DFT-r2SCAN run on Zr6In5Al [Immm] finished: wavelength (dip in reflectance) = 510 nm, reflectance (dip in reflectance) = 44 %
DFT-r2SCAN run on vanadium aluminum carbide (V2AlC) [R-3m] finished: wavelength (dip in reflectance) = 600 nm, reflectance (dip in reflectance) = 47 %
DFT-r2SCAN run on Sr2NiCu3As4 [P-4m2] finished: wavelength (dip in reflectance) = 540 nm, reflectance (dip in reflectance) = 25 %
DFT-r2SCAN run on Nb2Cu2GeSi [P4mm] finished: wavelength (dip in reflectance) = 520 nm, reflectance (dip in reflectance) = 47 %
DFT-r2SCAN run on PdAuIn4 [P4/mmm] finished: wavelength (dip in reflectance) = 600 nm, reflectance (dip in reflectance) = 58 %
DFT-r2SCAN run on HfTaMoIr [F-43m] finished: wavelength (dip in reflectance) = 550 nm, reflectance (dip in reflectance) = 52 %
DFT-r2SCAN run on Y2Pt4InSn3 [P-4m2] finished: wavelength (dip in reflectance) = 440 nm, reflectance (dip in reflectance) = 37 %
DFT-r2SCAN run on FeNi [Fd-3m] finished: wavelength (dip in reflectance) = 750 nm, reflectance (dip in reflectance) = 56 %
DFT-r2SCAN run on Ir4PdGa5 [P4/mmm] finished: wavelength (dip in reflectance) = 410 nm, reflectance (dip in reflectance) = 39 %
DFT-r2SCAN run on LaPt4In6 [I-42m] finished: wavelength (dip in reflectance) = 740 nm, reflectance (dip in reflectance) = 47 %
DFT-r2SCAN run on Sc2ZrInO [P4/mmm] finished: wavelength (dip in reflectance) = 530 nm, reflectance (dip in reflectance) = 50 %
DFT-r2SCAN run on scandium monogermanide (ScGe) [Immm] finished: wavelength (dip in reflectance) = 400 nm, reflectance (dip in reflectance) = 42 %